{"formula": "Zr2TiSe4Te2", "sg": "#12", "xc": "r²SCAN+D3(BJ)", "mean Zr-site bond distance (CN = 6) [angstrom]": 2.781}
{"formula": "ZrSnO4", "sg": "P21/c", "xc": "r²SCAN", "remark": "doubtful: two programs disagree under PBEsol", "mean Zr-site bond distance (CN = 6) [angstrom]": 2.106}
{"formula": "Zr3WSSe7", "sg": "#6", "xc": "r²SCAN+rVV10", "mean Zr-site bond distance (CN = 6) [angstrom]": 2.673}
{"formula": "ordered ZrSe0.75S1.25", "sg": "#8", "xc": "rVV10", "mean Zr-site bond distance (CN = 6) [angstrom]": 2.639}